Relaxed structures from a DFT study of O on C's site next to Sn on C's site in C (Fd-3m)

They can include metastable forms and reference structures, such as a clean host or a free molecule. Learned potentials proposed many of the starting structures, and made any amorphous part.

A periodic cell (C254OSn, charge +1, net moment 1 μB), relaxed in HSE06:
256
Lattice="-7.0913 7.0913 7.0913 7.0913 -7.0913 7.0913 7.0913 7.0913 -7.0913" pbc="T T T"
C 7.089 5.321 -5.317
C 5.319 7.092 -5.319
C 6.203 4.433 -4.432
C 4.434 6.206 -4.433
C 7.085 3.548 -3.543
C 5.318 5.318 -3.548
C 3.554 7.097 -3.548
C 2.66 2.661 -2.659
C 4.432 4.426 -2.666
C 2.671 6.213 -2.663
C 6.201 6.206 -2.661
C 4.435 7.979 -2.662
C 2.663 9.749 -2.66
C 9.69 2.682 -2.597
C 7.961 4.439 -2.65
C 7.085 1.774 -1.771
C 5.316 3.54 -1.777
C 1.781 3.553 -1.772
C 3.549 5.308 -1.786
C 7.082 5.32 -1.769
C 5.317 7.087 -1.779
C 3.547 8.862 -1.778
C 1.776 10.631 -1.772
C 8.819 3.548 -1.725
C 2.656 0.888 -0.888
C 6.203 0.891 -0.891
C 0.9 2.665 -0.872
C 4.43 2.656 -0.89
C 7.956 2.659 -0.865
C 2.662 4.429 -0.889
C 6.2 4.421 -0.89
C 0.888 6.214 -0.884
C 4.431 6.179 -0.91
C 7.974 6.206 -0.884
C 2.656 7.971 -0.9
C 6.206 7.974 -0.892
C 0.886 13.293 -0.886
C 3.545 0.004 -0.004
C 7.097 0.013 -0.008
C 1.776 1.774 0.004
C 5.316 1.773 -0.002
C 8.867 1.776 0
C 3.544 3.538 -0.004
C 7.079 3.539 0.01
C 0 3.553 0.009
C 1.768 5.31 -0.004
C 5.314 5.295 -0.015
C 8.858 5.323 0.012
C 3.544 7.046 -0.042
C 7.087 7.084 -0.001
C 1.746 8.86 -0.026
C 5.319 8.861 -0.014
C 0 10.631 0.003
C 4.413 7.911 0.83
C 2.659 -0.883 0.887
C 6.217 -0.86 0.876
C 9.757 -0.883 0.888
C 0.884 0.888 0.884
C 4.43 0.89 0.883
C 7.986 0.892 0.883
C 11.526 0.887 0.886
C -0.887 2.661 0.887
C 2.659 2.656 0.887
C 6.199 2.655 0.89
C 9.755 2.659 0.886
C 0.883 4.429 0.89
C 4.429 4.416 0.88
C 7.977 4.422 0.889
C -0.891 6.213 0.899
C 2.65 6.182 0.877
C 6.207 6.166 0.864
C 0.872 7.971 0.884
C -0.888 9.749 0.891
C 2.626 9.724 0.854
C 0.887 11.522 0.89
C 3.401 8.678 1.629
C 5.309 7.019 1.734
C 3.552 -1.759 1.78
C 10.641 -1.773 1.774
C 7.145 -1.709 1.766
C 1.768 0.004 1.773
C 5.322 0.013 1.769
C 8.883 0.019 1.772
C -0.003 1.772 1.771
C 3.544 1.772 1.772
C 7.094 1.775 1.771
C 10.643 1.776 1.772
C -1.775 3.545 1.774
C 1.769 3.538 1.772
C 5.315 3.535 1.772
C 8.868 3.541 1.773
C -0.014 5.308 1.777
C 3.535 5.291 1.763
C 7.096 5.295 1.77
C 1.73 7.046 1.771
C -1.776 7.097 1.781
C -0.005 8.862 1.775
C -1.774 10.633 1.778
C 1.769 10.633 1.783
C 6.283 -2.566 2.632
C 4.421 6.157 2.649
C 6.253 7.8 2.616
C 2.602 7.911 2.641
C 9.755 -2.655 2.66
C 2.616 -2.609 2.689
C 0.867 -0.867 2.662
C 4.433 -0.867 2.661
C 8.01 -0.849 2.655
C -0.891 0.891 2.658
C 2.656 0.89 2.658
C 6.208 0.893 2.658
C 9.762 0.896 2.657
C -2.657 2.659 2.659
C 0.882 2.656 2.658
C 4.43 2.654 2.658
C 7.982 2.656 2.659
C -0.894 4.426 2.659
C 2.652 4.416 2.657
C 6.206 4.414 2.658
C -2.661 6.206 2.662
C 0.862 6.179 2.659
C 8.006 6.165 2.657
C -0.89 7.979 2.663
C 0.879 9.749 2.662
C -2.66 9.751 2.662
C 7.128 -3.484 3.545
C 5.321 -1.737 3.549
C 8.886 -1.748 3.543
C -0.011 0.01 3.544
C 3.541 0.013 3.55
C 7.099 0.015 3.544
C -1.773 1.774 3.544
C 1.77 1.773 3.544
C 5.317 1.774 3.545
C 8.869 1.775 3.545
C -3.541 3.542 3.545
C -0.005 3.54 3.544
C 3.545 3.535 3.543
C 7.094 3.537 3.546
C -1.775 5.318 3.545
C 1.757 5.295 3.542
C 5.318 5.288 3.546
C 8.879 5.298 3.547
C 3.507 7.019 3.537
C 7.135 7.02 3.539
C -3.547 7.092 3.547
C -0.007 7.087 3.545
C -1.776 8.866 3.546
C 1.758 8.861 3.547
C -3.545 10.636 3.544
C 1.736 -1.733 3.552
O 5.413 8.366 3.641
C 3.368 -3.353 3.766
C 8.012 -2.617 4.437
C 2.648 -0.86 4.445
C 6.21 -0.865 4.437
C 0.881 0.891 4.431
C 4.43 0.893 4.435
C 7.98 0.893 4.43
C -0.888 2.658 4.429
C 2.662 2.655 4.427
C 6.203 2.655 4.43
C -2.659 4.433 4.431
C 0.882 4.421 4.428
C 4.43 4.414 4.434
C 7.984 4.42 4.434
C -0.889 6.206 4.429
C 2.636 6.166 4.435
C 6.211 6.163 4.438
C -2.661 7.982 4.428
C 0.88 7.974 4.434
C -0.89 9.749 4.431
C 4.404 -2.566 4.511
C 4.388 7.8 4.481
C 6.345 -4.215 4.572
C 7.092 -5.29 5.32
C 7.097 -1.751 5.325
C 1.764 0.013 5.325
C 5.316 0.015 5.327
C 8.865 0.003 5.312
C 0.001 1.774 5.313
C 3.543 1.775 5.322
C 7.086 1.775 5.314
C -1.77 3.548 5.313
C 1.782 3.539 5.307
C 5.318 3.537 5.322
C -3.545 5.321 5.317
C 0.003 5.32 5.309
C 3.542 5.295 5.324
C 7.097 5.298 5.325
C -1.775 7.101 5.308
C 1.771 7.084 5.315
C -3.548 8.864 5.316
C 3.557 8.866 5.312
C 5.317 -3.484 5.356
C 3.538 -1.709 5.373
C 5.311 7.02 5.363
C 4.443 -4.425 6.206
C 2.65 -2.646 6.226
C 6.209 -2.617 6.239
C 4.428 -0.849 6.238
C 2.656 0.892 6.214
C 6.202 0.893 6.208
C -2.657 2.658 6.198
C 0.908 2.659 6.183
C 4.431 2.656 6.209
C 7.966 2.655 6.194
C -4.429 4.431 6.206
C -0.878 4.439 6.188
C 2.661 4.422 6.205
C 6.206 4.42 6.212
C -2.657 6.224 6.186
C 0.888 6.206 6.202
C 4.43 6.165 6.233
C 2.665 7.967 6.203
C 6.194 7.981 6.199
C 0.047 3.548 7.047
C 5.319 -5.317 7.091
C 3.544 -3.54 7.095
C 5.315 -1.748 7.114
C 3.544 0.019 7.111
C 7.084 0.003 7.093
C 1.772 1.776 7.095
C 5.317 1.775 7.097
C -3.536 3.541 7.088
C 3.545 3.541 7.096
C -5.316 5.316 7.095
C 1.784 5.322 7.086
C 5.319 5.298 7.106
C -1.767 5.359 7.055
C 3.551 7.084 7.097
C -0.825 2.682 7.918
C -2.63 4.482 7.936
C 4.433 -2.655 7.983
C 2.66 -0.883 7.985
C 0.884 0.875 7.985
C 4.429 0.896 7.99
C 2.658 2.659 7.983
C 0.907 4.446 7.969
C 4.433 4.423 7.987
C 6.203 6.203 7.978
C -1.553 3.738 8.687
C 3.546 -1.773 8.869
C 1.778 -0.007 8.87
C -0.007 1.774 8.877
C 3.545 1.776 8.871
C 1.776 3.551 8.864
C 2.667 -2.669 9.752
C 2.658 0.887 9.753
Sn -2.571 2.664 9.84
C 0.887 2.666 9.762
C 1.772 1.774 10.638
C 2.659 -0.889 11.522
C 0.88 0.89 11.513
C 1.768 0 12.409
C -0.002 0 14.178

A periodic cell (C254OSn), relaxed in HSE06:
256
Lattice="-7.0913 7.0913 7.0913 7.0913 -7.0913 7.0913 7.0913 7.0913 -7.0913" pbc="T T T"
C 7.09 5.321 -5.317
C 6.204 4.432 -4.431
C 4.435 6.207 -4.433
C 6.199 7.982 -4.435
C 7.089 3.548 -3.543
C 5.318 5.318 -3.547
C 3.557 7.1 -3.546
C 7.079 7.102 -3.548
C 4.431 4.427 -2.665
C 7.964 4.44 -2.652
C 2.675 6.219 -2.662
C 6.201 6.206 -2.661
C 4.437 7.98 -2.66
C 2.667 9.748 -2.657
C 9.699 2.686 -2.607
C 7.088 1.774 -1.773
C 5.316 3.537 -1.781
C 3.548 5.311 -1.784
C 7.083 5.319 -1.771
C 1.779 7.098 -1.773
C 5.318 7.087 -1.776
C 3.551 8.863 -1.772
C 1.781 10.628 -1.767
C 8.826 3.547 -1.729
C 4.427 2.654 -0.893
C 7.96 2.658 -0.869
C 2.658 4.428 -0.891
C 6.2 4.415 -0.896
C 0.89 6.218 -0.882
C 4.431 6.182 -0.905
C 7.974 6.206 -0.884
C 2.663 7.973 -0.89
C 6.205 7.974 -0.888
C 0.886 9.745 -0.886
C 3.541 0.006 -0.007
C 7.097 0.015 -0.01
C 1.761 1.776 -0.011
C 5.315 1.772 -0.005
C 8.872 1.775 -0.005
C 3.54 3.535 -0.008
C 7.082 3.535 0.006
C 1.768 5.312 -0.004
C 5.315 5.285 -0.022
C 8.859 5.321 0.011
C -0.001 7.098 0.007
C 3.548 7.054 -0.028
C 7.086 7.08 -0.001
C 1.767 8.862 -0.005
C 0.005 10.628 0.009
C 2.658 -0.881 0.886
C 6.217 -0.854 0.872
C 9.757 -0.883 0.888
C 0.879 0.889 0.877
C 4.428 0.892 0.88
C 7.989 0.893 0.88
C 11.526 0.887 0.882
C 2.65 2.654 0.878
C 6.2 2.653 0.887
C 9.759 2.659 0.883
C 0.881 4.428 0.886
C 4.427 4.408 0.876
C 7.979 4.417 0.887
C 6.207 6.148 0.852
C -0.89 6.219 0.903
C 2.653 6.184 0.881
C 4.424 7.92 0.852
C 0.882 7.973 0.891
C -0.885 9.748 0.895
C 2.659 9.728 0.887
C 0.892 11.52 0.893
C 5.316 6.986 1.715
C 3.466 8.716 1.694
C 3.551 -1.756 1.779
C 10.641 -1.774 1.775
C 7.144 -1.699 1.762
C 1.765 0.006 1.769
C 5.32 0.016 1.767
C 8.884 0.021 1.771
C 12.41 0 1.77
C -0.006 1.772 1.767
C 3.539 1.772 1.767
C 7.096 1.774 1.77
C 10.645 1.777 1.77
C 1.764 3.535 1.768
C 5.315 3.53 1.77
C 8.871 3.537 1.771
C -0.012 5.311 1.776
C 3.533 5.28 1.761
C 7.099 5.284 1.766
C -1.774 7.1 1.785
C 1.744 7.054 1.776
C 0 8.863 1.779
C -1.773 10.631 1.782
C 1.78 10.635 1.789
C 6.288 -2.55 2.622
C 4.416 6.136 2.644
C 6.247 7.739 2.612
C 9.754 -2.652 2.662
C 2.622 -2.607 2.688
C 0.866 -0.865 2.661
C 4.432 -0.862 2.66
C 8.012 -0.844 2.655
C 2.652 0.892 2.656
C 6.208 0.895 2.657
C 9.765 0.898 2.657
C -2.655 2.659 2.658
C 0.879 2.654 2.655
C 4.428 2.652 2.656
C 7.984 2.654 2.658
C -0.893 4.427 2.659
C 2.648 4.408 2.655
C 6.207 4.407 2.657
C 9.763 4.418 2.661
C 8.014 6.149 2.656
C -2.661 6.207 2.663
C 0.867 6.182 2.659
C 2.624 7.92 2.652
C -0.888 7.98 2.665
C -2.661 9.75 2.665
C 0.887 9.75 2.665
C 10.635 -3.546 3.545
C 1.737 -1.73 3.549
C 5.32 -1.726 3.548
C 8.89 -1.739 3.546
C 3.539 0.016 3.548
C 7.101 0.019 3.545
C -1.773 1.774 3.544
C 1.767 1.772 3.543
C 5.318 1.774 3.546
C 8.873 1.775 3.546
C -3.538 3.54 3.546
C -0.009 3.537 3.544
C 3.542 3.53 3.543
C 7.097 3.532 3.547
C -1.775 5.318 3.546
C 1.75 5.285 3.543
C 5.317 5.276 3.545
C 8.884 5.289 3.546
C 3.487 6.986 3.544
C 7.148 6.992 3.534
C -0.004 7.087 3.546
C -1.775 8.865 3.546
C 1.767 8.862 3.549
C 7.134 -3.452 3.559
O 5.371 8.161 3.599
C 3.366 -3.346 3.747
C 9.744 -4.43 4.431
C 8.013 -2.605 4.431
C 2.644 -0.854 4.445
C 6.21 -0.86 4.438
C 0.878 0.892 4.432
C 4.429 0.895 4.436
C 7.984 0.894 4.434
C -0.89 2.657 4.431
C 2.659 2.653 4.428
C 6.206 2.653 4.434
C -2.659 4.432 4.432
C 0.876 4.415 4.428
C 4.429 4.407 4.435
C 7.989 4.412 4.436
C 2.624 6.148 4.435
C 6.215 6.143 4.443
C -0.889 6.206 4.429
C -2.663 7.982 4.427
C 0.884 7.974 4.433
C -0.889 9.749 4.429
C 6.243 -4.216 4.471
C 4.394 -2.55 4.516
C 4.384 7.739 4.475
C 8.863 -3.535 5.313
C 7.099 -1.742 5.327
C 1.762 0.015 5.325
C 5.317 0.019 5.329
C -0.001 1.774 5.316
C 3.542 1.774 5.324
C 7.093 1.775 5.321
C -1.771 3.548 5.317
C 1.778 3.535 5.31
C 5.319 3.532 5.325
C -3.545 5.321 5.318
C 0.001 5.319 5.311
C 3.538 5.284 5.327
C 7.1 5.287 5.328
C -1.776 7.102 5.307
C 1.771 7.08 5.313
C -3.552 8.864 5.313
C 3.57 8.863 5.3
C 5.331 -3.452 5.362
C 3.534 -1.699 5.372
C 5.306 6.992 5.376
C 4.45 -4.415 6.197
C 7.963 -4.427 6.191
C 2.651 -2.643 6.224
C 6.203 -2.605 6.241
C 4.427 -0.844 6.24
C 2.652 0.893 6.217
C 6.206 0.894 6.212
C -2.655 2.659 6.206
C 0.903 2.658 6.188
C 4.43 2.654 6.212
C -4.426 4.429 6.211
C -0.88 4.44 6.192
C 2.659 4.417 6.207
C 6.208 4.412 6.217
C 4.428 6.149 6.242
C -2.658 6.226 6.186
C 0.888 6.206 6.202
C 7.975 6.199 6.203
C -4.443 7.98 6.198
C -0.887 7.983 6.197
C 2.672 7.966 6.196
C 6.184 7.979 6.185
C 5.317 -5.315 7.083
C 3.548 -3.539 7.091
C 7.085 -3.535 7.091
C 5.318 -1.739 7.118
C 3.543 0.021 7.112
C -1.77 1.771 7.086
C 1.767 1.775 7.1
C 5.318 1.775 7.101
C -3.531 3.544 7.099
C 0.043 3.547 7.054
C 3.543 3.537 7.099
C -5.315 5.317 7.095
C 1.783 5.321 7.087
C 5.318 5.289 7.112
C -1.77 5.362 7.057
C 3.552 7.08 7.096
C 7.085 7.093 7.079
C -0.835 2.686 7.927
C -2.632 4.484 7.941
C 6.203 -4.43 7.972
C 4.434 -2.652 7.982
C 2.66 -0.883 7.985
C 0.877 0.875 7.992
C 4.429 0.898 7.993
C 2.655 2.659 7.987
C 0.905 4.448 7.97
C 4.433 4.418 7.991
C 6.203 6.201 7.976
C -1.572 3.745 8.685
C 5.317 -3.546 8.863
C 3.547 -1.774 8.869
C 1.777 -0.011 8.871
C -0.02 1.772 8.889
C 3.542 1.777 8.873
C 1.771 3.552 8.867
C 2.654 0.887 9.754
C 0.878 2.676 9.77
Sn -2.415 2.67 9.995
C 3.542 0 10.638
C 1.764 1.776 10.636
C 2.657 -0.89 11.522
C 0.865 0.887 11.503
C 1.76 0.001 12.404
C -0.045 1.81 12.366

A periodic cell (C254OSn, charge -1, net moment 1 μB), relaxed in HSE06:
256
Lattice="-7.0913 7.0913 7.0913 7.0913 -7.0913 7.0913 7.0913 7.0913 -7.0913" pbc="T T T"
C 5.319 7.097 -5.315
C 9.736 4.442 -4.44
C 4.43 6.206 -4.428
C 6.175 7.995 -4.363
C 4.432 9.745 -4.426
C 7.801 6.066 -4.285
C 5.302 5.312 -3.535
C 8.836 5.299 -3.519
C 3.541 7.093 -3.541
C 7.022 7.063 -3.465
C 5.287 8.862 -3.505
C 9.747 2.661 -2.66
C 4.425 4.43 -2.656
C 7.976 4.41 -2.633
C 6.162 6.2 -2.603
C 4.41 7.979 -2.633
C 7.094 1.772 -1.772
C 5.324 3.548 -1.773
C 8.862 3.535 -1.761
C 3.543 5.326 -1.77
C 7.085 5.312 -1.752
C 1.77 7.09 -1.771
C 3.533 8.861 -1.763
C 5.292 7.091 -1.741
C 9.749 0.888 -0.888
C 0.922 2.686 -0.914
C 4.448 2.667 -0.892
C 7.981 2.653 -0.881
C 2.665 4.447 -0.891
C 6.208 4.431 -0.877
C 0.886 6.202 -0.885
C 4.421 6.211 -0.87
C 2.65 7.978 -0.88
C 6.199 7.98 -0.873
C 4.427 9.749 -0.882
C 2.653 11.491 -0.922
C 2.003 1.968 -0.169
C 1.771 12.366 -0.058
C 7.093 0.005 0.003
C 12.42 1.739 -0.005
C 5.328 1.778 -0.003
C 8.866 1.77 0.002
C 0.024 3.522 0.012
C 7.097 3.543 0.003
C 3.584 3.588 0.002
C 1.773 5.32 0.002
C 5.327 5.332 0.006
C 0.003 7.088 0.003
C 3.536 7.093 0.008
C 1.768 8.862 0.001
C 3.542 10.631 -0.006
O 0.595 0.797 0.164
C 6.206 -0.883 0.887
C 9.748 -0.883 0.89
C 4.446 0.894 0.889
C 7.98 0.886 0.887
C 11.524 0.88 0.886
C -0.844 2.62 0.921
C 2.712 2.71 0.894
C 6.215 2.663 0.886
C 9.756 2.655 0.885
C 0.893 4.429 0.894
C 7.984 4.431 0.885
C 4.455 4.458 0.888
C -0.883 6.199 0.887
C 2.654 6.208 0.888
C 6.211 6.213 0.887
C 0.884 7.976 0.885
C 4.427 7.981 0.888
C 2.654 9.751 0.884
C 0.878 11.512 0.882
Sn 1.526 0.32 1.672
C 7.089 -1.769 1.774
C 10.633 -1.772 1.773
C 5.321 0.005 1.773
C 8.864 0.002 1.773
C 3.62 1.845 1.806
C 7.096 1.769 1.769
C 10.64 1.769 1.773
C -1.764 3.534 1.772
C 8.869 3.541 1.768
C 1.776 3.56 1.793
C 5.348 3.572 1.772
C 0.002 5.316 1.776
C 3.546 5.327 1.772
C 7.101 5.324 1.768
C -1.77 7.087 1.771
C 1.766 7.093 1.769
C 5.316 7.095 1.769
C 0 8.861 1.77
C 3.539 8.867 1.77
C 1.766 10.636 1.77
C -0.057 12.36 1.787
C -0.037 1.851 1.978
C 7.981 2.649 2.648
C 6.22 4.439 2.647
C 4.425 6.209 2.649
C 2.646 7.979 2.648
C 6.201 -2.655 2.657
C 9.749 -2.656 2.657
C 4.424 -0.872 2.653
C 7.977 -0.882 2.657
C 6.21 0.888 2.661
C 9.751 0.884 2.658
C 0.88 2.717 2.746
C 4.484 2.708 2.665
C -0.882 4.435 2.668
C 2.663 4.444 2.669
C -2.656 6.202 2.655
C 0.886 6.207 2.658
C -0.881 7.976 2.652
C 6.201 7.979 2.652
C 0.882 9.749 2.659
C -0.926 11.487 2.658
C 2.833 1.092 2.836
C 3.539 -3.538 3.541
C 5.312 -1.768 3.543
C 8.862 -1.765 3.538
C 7.092 -0.001 3.547
C 8.865 1.764 3.539
C 7.098 3.53 3.524
C 10.638 3.541 3.541
C -1.77 5.319 3.543
C 5.314 5.315 3.525
C 8.866 5.311 3.532
C 0.005 7.092 3.541
C 3.523 7.095 3.524
C 7.086 7.087 3.531
C -1.765 8.86 3.533
C 1.769 8.866 3.543
C 5.308 8.866 3.533
C -0.007 10.627 3.549
C 3.575 0.032 3.581
C 5.337 1.78 3.554
C 1.811 1.856 3.641
C 0.005 3.589 3.598
C 3.556 3.567 3.56
C 1.77 5.328 3.553
C 4.43 -2.657 4.431
C 7.979 -2.645 4.416
C 2.652 -0.876 4.435
C 6.205 -0.887 4.435
C 9.748 -0.884 4.431
C 7.978 0.883 4.431
C 9.748 2.646 4.423
C 6.213 2.655 4.431
C -2.657 4.43 4.427
C 4.433 4.439 4.433
C 7.976 4.398 4.393
C -0.876 6.209 4.426
C 2.651 6.21 4.429
C 6.186 6.188 4.393
C -2.638 7.977 4.407
C 0.887 7.979 4.431
C 4.394 7.974 4.391
C -0.885 9.746 4.431
C 0.888 0.892 4.464
C 4.462 0.888 4.467
C -0.892 2.669 4.455
C 2.669 2.71 4.498
C 0.885 4.462 4.465
C 7.077 5.257 5.249
C 5.245 7.074 5.241
C 5.322 -3.551 5.319
C 8.866 -3.517 5.288
C 3.545 -1.771 5.318
C 7.093 -1.777 5.319
C 1.773 0.003 5.333
C 5.334 0.001 5.336
C -0.004 1.78 5.337
C 3.556 1.782 5.345
C 7.095 1.768 5.32
C -1.776 3.55 5.329
C 5.314 3.536 5.316
C 8.864 3.523 5.294
C -3.542 5.314 5.304
C 0.003 5.336 5.333
C 3.531 5.318 5.318
C -1.753 7.092 5.298
C 1.771 7.096 5.32
C -3.51 8.865 5.279
C 3.541 8.863 5.311
C 1.773 3.577 5.357
C 7.94 6.108 6.102
C 6.093 7.919 6.09
C 4.441 -4.441 6.207
C 2.663 -2.663 6.207
C 6.214 -2.675 6.212
C 0.887 -0.888 6.215
C 4.437 -0.891 6.209
C 2.663 0.887 6.217
C 6.213 0.882 6.214
C 0.885 2.667 6.221
C 4.434 2.657 6.217
C 7.977 2.652 6.2
C -0.885 4.437 6.212
C 2.652 4.445 6.224
C 6.195 4.411 6.189
C -2.628 6.209 6.172
C 0.885 6.216 6.214
C 4.405 6.195 6.187
C -4.382 7.994 6.16
C -0.88 7.979 6.201
C 6.923 6.928 6.852
C -3.504 7.08 7.041
C 3.553 -3.552 7.091
C 1.778 -1.775 7.094
C 5.325 -1.783 7.093
C 0.002 0.004 7.097
C 3.55 -0.004 7.095
C -1.776 1.775 7.097
C 1.772 1.773 7.099
C 5.321 1.768 7.097
C -0.001 3.549 7.099
C 3.537 3.543 7.099
C 7.085 3.537 7.086
C -1.767 5.321 7.088
C 1.771 5.329 7.103
C 5.286 5.292 7.079
C 3.541 7.089 7.089
C -4.347 6.116 7.828
C 4.439 -2.667 7.98
C 2.664 -0.89 7.979
C 0.888 0.887 7.981
C 4.433 0.882 7.979
C -0.887 2.66 7.981
C 2.655 2.656 7.981
C 6.201 2.652 7.978
C -2.651 4.424 7.976
C 0.884 4.436 7.983
C 4.415 4.418 7.976
C 6.162 6.168 7.956
C -3.546 5.317 8.837
C 3.551 -1.778 8.861
C 1.776 -0.002 8.862
C 0 1.773 8.863
C 3.541 1.766 8.864
C -1.771 3.544 8.86
C 1.77 3.547 8.865
C 5.296 3.524 8.864
C 2.663 -2.664 9.744
C 0.89 -0.887 9.742
C 2.658 0.883 9.746
C 4.424 2.648 9.745
C -2.665 2.664 9.745
C 0.884 2.661 9.748
C 3.55 -0.003 10.627
C 1.771 1.771 10.63
C -0.003 3.55 10.631
C 3.543 3.545 10.63
C 2.661 -0.89 11.51
C 0.881 0.88 11.51
C -0.887 2.658 11.514
C 2.664 2.663 11.507
C 1.764 -0.009 12.39
C -0.008 1.757 12.39
